triclinic Pb3 S1 Se1 Sn3 Te4 (P1), (2+2) SL / DFT (PBEsol) / E<sub>form</sub>: -0.37 eV per atom
AgHgAlGaO4 (P-6m2), 2 + 2 superlattice / WC (remark: doubtful: it includes the strain energy of another functional's geometry) / E<sub>form</sub>: -1.65 eV per atom
TiMnCoGa (F-43m) / optB88-vdW (remark: doubtful: it includes the strain energy of another functional's geometry) / E<sub>form</sub>: -0.37 eV per atom
A15 AlMo<sub>3</sub> (Pm-3n, cubic) / DFT (r2SCAN) / E<sub>form</sub>: -0.26 eV per atom
Ta4AuGa (I422) / DFT (PBEsol) / E<sub>form</sub>: -0.09 eV per atom
Mo<sub>3</sub>Cr<sub>3</sub>Ge<sub>2</sub> (R32, rhombohedral), 1 + 1 superlattice / DFT-LDA (remark: doubtful: it includes the strain energy of another functional's geometry) / E<sub>form</sub>: -0.11 eV per atom
V<sub>2</sub>MoTaC<sub>2</sub> (Pm, monoclinic) / DFT (r2SCAN) / E<sub>form</sub>: -0.52 eV per atom
PtIrFeCr (Pmm2, orthorhombic), 2 + 2 superlattice / DFT (r2SCAN) (remark: not the ground state) / E<sub>form</sub>: -0.15 eV per atom
Fe<sub>3</sub>PdPt (I4mm, tetragonal) / DFT (r2SCAN) (remark: doubtful: it includes the strain energy of another functional's geometry) / E<sub>form</sub>: -0.13 eV per atom
Sn3SSeTe (Imm2) / SG4 / E<sub>form</sub>: -0.37 eV per atom
Y<sub>2</sub>SrS<sub>4</sub> (P2/m, monoclinic) / vdW-DF3-opt2 (remark: doubtful: it includes the strain energy of another functional's geometry) / E<sub>form</sub>: -2.30 eV per atom
Ni<sub>2</sub>IrCoV<sub>2</sub>Si<sub>6</sub> (Pc, monoclinic), 2 + 2 superlattice / DFT (r2SCAN) / E<sub>form</sub>: -0.45 eV per atom
Ni4GeSi (P4/mmm) / DFT (r2SCAN) / E<sub>form</sub>: -0.28 eV per atom
Fe<sub>2</sub>MnGe (P4/mmm, tetragonal) / WC / E<sub>form</sub>: -0.13 eV per atom
MoCa<sub>2</sub>SeO<sub>8</sub> (P2/c, monoclinic), 2 + 2 superlattice / DFT (PBEsol) / E<sub>form</sub>: -2.19 eV per atom
Y2BiO2 (I4/mmm) / MACE-MPA-0 (machine-learned potential) / E<sub>form</sub>: -2.77 eV per atom
Au<sub>2</sub>TiSc (Pmm2, orthorhombic), 1 + 1 superlattice / WC / E<sub>form</sub>: -0.60 eV per atom
Hf2CoPd (Amm2) / LAK (remark: doubtful: it includes the strain energy of another functional's geometry) / E<sub>form</sub>: -0.28 eV per atom
Ru<sub>3</sub>Ir<sub>3</sub>Nb<sub>2</sub> (P-3m1, trigonal), 2 + 2 superlattice / DFT (r2SCAN) / E<sub>form</sub>: -0.41 eV per atom
CuPd<sub>2</sub>Hf (P4/mmm, tetragonal) / hybrid DFT (HSE06) (remark: doubtful: it includes the strain energy of another functional's geometry) / E<sub>form</sub>: -0.58 eV per atom
CuSiAsS (R3m, rhombohedral) / DFT (r2SCAN) / E<sub>form</sub>: -0.37 eV per atom
Mn<sub>2</sub>HfAsP (P4/mmm, tetragonal), 1 + 1 superlattice / revTPSS (remark: doubtful: it includes the strain energy of another functional's geometry) / E<sub>form</sub>: -0.59 eV per atom
BeCaSbH (P3m1, trigonal) / TM / E<sub>form</sub>: -0.60 eV per atom
Ir<sub>4</sub>NiCoSi<sub>4</sub> (P-3m1, trigonal), 2 + 2 superlattice / OFR2 / E<sub>form</sub>: -0.56 eV per atom